Computed values

| compound | space group | functional | result | experimental value |
|---|---|---|---|---|
| hexagonal TiCsBr₃ | P6₃/mmc | r²SCAN+rVV10 | theoretical band gap 0.79 eV | - |
| Mn2TeO6 | P42/mnm | r2SCAN | D_calc 5.69 g/cm³; atomisation energy per atom 4.52 eV atom⁻¹ | density 5.72 g/cm³ (trirutile, powder, X-ray density) |
| cubic AuPtMgSc | F4̄3m | r2SCAN | D_calc 10.95 g/cm³; energy relative to competing phases 15 meV/atom; atomisation energy per atom 4.65 eV atom⁻¹; density of states at the Fermi energy 0.45 per eV per atom | - |
| CsC3N3Se3 | C2/c | r²SCAN+rVV10 | formation energy 0.12 eV atom⁻¹ | - |
| K2BeAs2 | C2/c | HSEsol | cell volume per atom 25.9 A^3/atom | - |
| K3NbO2(O2)2 | Fmm2 | r²SCAN+rVV10 | net magnetic moment μ 0.00 μB/atom | - |
| rhombohedral Co₃MnMgSc | R3m | r2SCAN | theoretical band gap 0.00 eV | - |
| N2S3O2 | P21 | r²SCAN+D4 | net magnetic moment μ 0.00 μB/atom | - |
| BaSrSF2 | P4/nmm | r²SCAN+rVV10 | formation energy -3.47 eV atom⁻¹ | - |
| orthorhombic MnKCl₃ | Pnma | r²SCAN+U+rVV10 | D_calc 2.79 g/cm³; energy relative to competing phases -28 meV/atom | MnKCl3 (tetragonal perovskite): density 2.67 g/cm³ (flotation in toluene) |
| YNiO3 | P21/c | r²SCAN+U | formation energy -2.51 eV atom⁻¹ | - |
| monoclinic VFeMnO₆ | P2₁ | r²SCAN+U | net magnetic moment μ 0.00 μB/atom | - |